| Compound | Symmetry | System | Method | Remark | Result |
|---|---|---|---|---|---|
| gas-phase reaction Zr(nPr)Cl3 → ZrCl3 + nPr | - | - | ωB97M-V//PBE0-D3(BJ) | not checked against measurements | bond dissociation enthalpy at 298 K 278.7 kJ/mol; Gibbs energy of reaction at 298 K and 1 bar 225 kJ/mol; Gibbs energy of reaction at 500 K and 1 bar 188 kJ/mol; Gibbs energy of reaction at 700 K and 1 bar 151 kJ/mol |
| amorphous Ga2O3 | - | Ga atom (bonded to 4 O; 3.79 Å from the defect) at an O vacancy holding two H (charge 0; as two H on metals; the missing O was bonded to 3 Ga; nearest metals Ga at 1.8 Å, Ga at 1.8 Å, Ga at 2.5 Å, Ga at 3.1 Å and Ga at 3.5 Å) | LAK on r2SCAN geometries | such values missed their lab check; a learned potential made the glass; the sign means little, as η is near 1 | quadrupole coupling C_Q of ⁷¹Ga -12.3 MHz |
| zinc blende InP | - | vacancy on the P sublattice (V_P), charge 0, spin 1/2, about D2d symmetry, nucleus: In with 3 P at 2.57 to 2.65 Å, with the most spin, mean of 4 alike | HSE06 | this charge is never the stable one; a mean over unlike nuclei or directions | net spin on the atom (in its Voronoi cell) 0.127 electrons; net s spin on the atom (in its PAW sphere) 0.036 electrons; net p spin on the atom (in its PAW sphere) 0.058 electrons; net d spin on the atom (in its PAW sphere) 0.007 electrons |
| the intermediate in the aqueous cleavage of the Si-O bond of Si(OH)3-OH by F⁻ | - | 3 further explicit waters, etchant at 1 mol/L, associative path; at this point: adduct | B3LYP-D4/C-PCM | - | Si-O distance (bond to the leaving group) 1.742 Å; Si-F distance (new bond) 1.768 Å; angle between the new bond and the bond to the leaving group 178 degrees |
| the gas-phase dissociative electron attachment e⁻ + Ta(NtBu)(OH)2 → Ta(NtBu)(OH) + OH⁻ | - | - | PBE0-D3(BJ)//ωB97X-D3(BJ) | not checked against measurements | thermochemical threshold energy at 0 K 3.86 eV |
| bond scission of adsorbed CH3C(CH2)(O)C(CH2)CH2 that gives CH3C(CH2)(O)C(CH)CH2* and H* on ruthenium (10-11) | - | - | harmonic transition-state theory on optB88-vdW//rev-vdW-DF2 | the same calculation in rev-vdW-DF2 missed its lab check on barriers | log10 of the forward rate constant in s⁻¹ (200 °C) 8.4; log10 of the forward rate constant in s⁻¹ (300 °C) 9.2; log10 of the forward rate constant in s⁻¹ (400 °C) 9.8; log10 of the backward rate constant in s⁻¹ (300 °C, per site at unit coverages) 6.5 |
| vacant O site at the 180° domain wall lying in the (100) plane of the polar o-phase (Pca2₁) of ZrO2 | - | tetragonal motif maintained across the boundary, polar layers not offset, defect with charge 0 at (0.25, 0.75, 0.25) in the paraelectric parent cell, O site in 3-fold coordination, 51 Å² of boundary per defect | LDA on r2SCAN+rVV10 geometries | not checked against measurements | size of its energy difference between the two domains 0.001 eV |
| Al in place of one Si atom in the top plane of the Si-terminated MnP-type RhSi(011) surface | - | unit cell with b < a < c | rev-vdW-DF2 | - | height of Al above the clean surface's top atoms 0.16 Å; displacement of Al from the lattice site 0.16 Å; distance from Al to the nearest Rh 2.46 Å; distance from Al to the nearest Si 2.58 Å; Bader charge of Al 1.53 e; largest displacement of a host atom 0.09 Å |
| amorphous In-Zn-O with In:Zn = 1:5 | - | In atom (neighbours O at 2.13, 2.14, 2.15, 2.16 and 2.18 Å; nearest metal Zn at 2.92 Å; 4.47 Å from the defect) at interstitial H (charge 0; as H on metal; nearest metals Zn at 1.8 Å, In at 2.0 Å, Zn at 2.8 Å, Zn at 2.9 Å and Zn at 3.0 Å) | HSE06 on r2SCAN geometries | a learned potential made the glass; the structure isn't a minimum in HSE06; this method's Ga and In couplings were 30 to 70% too small in two measured radicals; the isotropic part lacks core polarization; this form is never the stable one in HSE06 | isotropic ¹¹⁵In hyperfine coupling -18.4 MHz; principal ¹¹⁵In hyperfine value (smallest in size) -15.9 MHz; principal ¹¹⁵In hyperfine value (middle in size) -19.5 MHz; principal ¹¹⁵In hyperfine value (largest in size) -19.7 MHz |
| pristine (10-10) face of GaN | - | ordered monolayer of the thiol C8H18S (R-SH → RS* + H*, R = octyl, H* on a surface anion) | BEEF-vdW on rev-vdW-DF2 geometries | this kind of calculation missed its lab check | packing density with the lowest energy per molecule (out of 2.43, 3.04 and 4.06) 2.43 molecules/nm² |
| gas-phase dissociative electron attachment e⁻ + CuH(dmap) → Cu(dmap)⁻ + H | - | dmap: 1-dimethylamino-2-propoxo | r2SCAN-D4//ωB97X-D3(BJ) | not checked against measurements | thermochemical threshold energy at 0 K 2.03 eV |
| Al | Fm-3m | free-standing 0.46 nm thick (111) film, 2 atomic layers, 300 K, current along [1-21] | RPBE on rescaled r2SCAN geometries | not checked against measurements | ballistic conductance per width (Fermi level shifted by -0.2 eV) 10.2 G₀/nm; ballistic conductance per width (Fermi level shifted by -0.1 eV) 10.4 G₀/nm; ballistic conductance per width (Fermi level shifted by +0.1 eV) 9.93 G₀/nm; ballistic conductance per width (Fermi level shifted by +0.2 eV) 9.29 G₀/nm |
| isolated neutral Kr–La atom pair | - | lowest electronic state found, head-on collision, vs. center-of-mass energy | scalar-relativistic CCSD(T) | not checked against measurements | distance of closest approach (at 3000 eV) 0.4915 Å |
| the reaction Sc(Me-amd)3(g) + 3/2 [AlI3]2(g) + 3 H2(g) → Al3Sc(s) + 3 CH3CHNCH3(g) + 3 HCN(g) + 9 HI(g) | - | Me-amd: N,N'-dimethylacetamidinate | optB88-vdW//rev-vdW-DF2 | this method missed its lab check, putting depositions too far uphill | electronic reaction energy 18.49 eV; reaction free energy with each gas at 1 bar (200 °C) 10.74 eV; reaction free energy with each gas at 1 bar (300 °C) 9.34 eV; reaction free energy with each gas at 1 bar (400 °C) 7.96 eV |
| amorphous oxide with a metal composition of In:Ga:Zn = 1:1:2 | - | Zn atom (bonded to 3 O; to 4 O without the defect; 1.60 Å from the defect) at an O vacancy holding one H (charge -1; as H on metal; the missing O was bonded to 2 In and 2 Zn; nearest metals Zn at 1.6 Å, In at 1.9 Å, Zn at 2.3 Å, In at 2.8 Å and Zn at 3.5 Å) | LAK on r2SCAN geometries | such values missed their lab check; a learned potential made the glass; metals trap two of the electrons, and in HSE06 such forms are almost never as stable as charge +1 | quadrupole coupling C_Q of ⁶⁷Zn -13.6 MHz |
| reaction of Si(OH)3-N(SiH3)2 (SiN cluster model) with liquid water to break the Si-N bond | - | 3 additional explicit water molecules, pure water, associative mechanism | ωB97M-V/SMD//B3LYP-D4 | this method missed its lab check; ωB97M-V's Si-N barriers are far below those from measured etch rates | Gibbs energy barrier at 25 °C (largest rise from the reactants or any minimum reached first) 102.1 kJ/mol; log10 of the Eyring rate per bond in s⁻¹ (25 °C, in pure water) -5.1 |